First-principles data

According to MACE-MPA-0+D3(BJ) (machine-learned potential), a neutral vacancy on the Cd sublattice (V_Cd) (site 3 of 5) in Cd5ZnS2Se4 (Cm) (vs. pure elements, 36 atoms/cell) has a formation energy E_f of 2.34 eV. At the HSE level, the (010) surface of NiCu4Al2 (Cm) (7.1 Å thin film) shows a DOS near E_F (about ±0.2 eV) of 0.282 states/eV per atom. According to GGA-PBEsol, Pd8Al7Ir (P1) (intermediate defect pair) (remark: doubtful: the average over energy may be far from the value at the Fermi level itself, and can even change the other way) has a DOS near E_F (about ±0.4 eV) of 0.396 states/eV per atom. At the HISS level, the (110) surface of IrPdSi2 (P21/m) (8.8 Å film) shows a work function φ of 4.83 eV.